First-principles data

compound, space group, method, remark, highest zone-center phonon frequency [cm-1]
InP2N3, "Cm, No. 8", DFT (PBE), without LO-TO splitting, 955
YSc2In3N6, "Cm, No. 8", MACE-MPA-0 (machine-learned potential), without LO-TO splitting, 553